Calculated properties

- melt-quenched amorphous Zr-doped SiO₂ (5 cation % Zr): r2SCAN with HSE06's shift (remark: a learned potential made the glass) calculated Tauc gap 5.97 eV, index of refraction (n) for 633 nm light 1.489
- melt-quenched amorphous S-Te-Ge (26 at.% Te and 24 at.% Ge, balance S): r2SCAN with HSE06's shift (remark: a learned potential made the glass; this method failed a lab check: Tauc gap, between like materials) calculated Tauc gap 1.35 eV